Computed values

Task: estimate the r²SCAN result for ZrTiSb [Pnma].
Answer: net magnetization 0.0 μB per atom

Task: estimate the r²SCAN result for VNi12Cu3 [P4/mmm, tetragonal].
Answer: net magnetization 0.3 μB per atom